Calculated properties

At the HSE06 level, the FeCo5Ni2 (100) surface [I4/mmm] (8.7 Å film) (remark: doubtful: the cells may be in different spin or electronic states, so their differences needn't come from the stated change) shows a WF of 4.2 eV. At the PET-OMat-S+D3(BJ) (machine-learned potential) level, neutral antisite tellurium on the sulfur sublattice (Te_S) (site 1 of 2) in Mo2S2SeTe [P-6m2] (36-atom cell, from the pure elements) shows a ΔEf of 1.0 eV. At the MS1 level, a neutral vacancy on the aluminum sublattice (V_Al) in CaGa3Al [I4mm] (25-atom cell, from the pure elements) (remark: doubtful: it includes the strain energy of another functional's geometry) shows a ΔEf of 0.5 eV. At the PBEsol level, Y2PdGa7 [P-4m2] shows a density of states N(E) averaged over approximately EF ± 0.4 eV of 0.309 states/eV per atom. At the HISS level, a (100) slab of TaWAu (about 8 Å thick, with Pt for the outermost Au) shows a computed band gap of 0.0 eV. At the PBEsol level, the (11-20) surface of Co5Cu2 [R-3m] (6.2 Å film) shows a WF of 4.6 eV. At the HSE06 level, Sr3AgIn [Cmcm] shows a computed band gap of 0.0 eV. At the rSCAN level, α-Sn shows a density of states N(E) averaged over approximately EF ± 0.4 eV of 0.059 states/eV per atom. At the HISS level, Zr2CoNiGe2 [Pmc2_1] shows a V/N of 15 Å^3/atom. According to rev-vdW-DF2, Mg substituting for Bi in SrPd2Bi [R-3m] (1 in 8) (remark: doubtful) has a density of states N(E) averaged over approximately EF ± 0.4 eV of 0.463 states/eV per atom. At the r²SCAN+SOC level, a neutral Zr-on-Ga antisite in Zr4GaSnN2 [P-6m2] (32-atom cell) shows a density of states N(E) averaged over approximately EF ± 0.4 eV of 0.445 states/eV per atom. At the r2SCAN level, the Ba3IrO6 (010) surface [C2/m] (9.0 Å film) (remark: not the ground state) shows a net magnetic moment μ of 0.3 μ_B/atom. According to LDA, the PtAu3 (100) surface [I4/mmm] (8.2 Å film) has a WF of 5.6 eV. According to r2SCAN, the Cs2SiH6 (110) surface [Fm-3m] (11.8 Å film) has a computed direct band gap of 2.829 eV. According to HSEsol, the NbV4Mn5 (101) surface [P4/mmm] (11.3 Å film) has a WF of 3.9 eV. At the HSE06 level, a tin-for-arsenic substitution (Sn_As) in H2InAsO5 [P-1] (1 in 4) shows a lattice parameter a of 5.631 Å, a lattice parameter b of 5.751 Å, a c lattice constant of 6.937 Å, a mean dopant–neighbour distance over the 4 closest atoms of 1.945 Å and a relative variation of the volume per atom of 3.061 %. According to HLE16, CdHgZn5Te7 [R3m] has a computed widest gap in the density of states around EF of 1.191 eV and a computed HOMO-LUMO energy gap ΔEHL of 1.191 eV. At the r2SCAN level, the BaSrMgPd (11-20) surface [R3m] (9.1 Å film) shows a density of states N(E) averaged over approximately EF ± 0.2 eV of 0.636 states/eV per atom. At the r²SCAN+D3(BJ)-ATM level, MgZn2S2Se [Imm2] shows a V/N of 21 Å^3/atom. According to r2SCAN, the Mn4NiAuN2 (11-20) surface [P-6m2] (4.2 Å film) has a density of states N(E) averaged over approximately EF ± 0.2 eV of 0.346 states/eV per atom, a near-EF spin polarization of -7.60 % and a maximum site-projected spin moment of 3.813 Bohr magnetons. According to HSE06, a K-for-Rb substitution in cubic elpasolite Rb2NaHoF6 (sublattice concentration 1/6) has a total spin moment per cell of 12 Bohr magnetons and a maximum site-projected spin moment of 3.931 Bohr magnetons. At the HISS level, ScAu2Si [Cmcm] shows a density of states N(E) averaged over approximately EF ± 0.2 eV of 0.257 states/eV per atom. According to r2SCAN, Se substituting for C in 3R beta-CuCNS [R3m] (12.5% Se) has a lattice parameter a of 3.820 Å, a c lattice constant of 16.43 Å, a ⟨dNN⟩ at the dopant site of 1.668 Å and a relative variation of the volume per atom of 1.410 %. According to PBEsol, the Ti3Co2Cu (10-10) surface [P-3m1] (3.6 Å film) has a WF of 3.7 eV.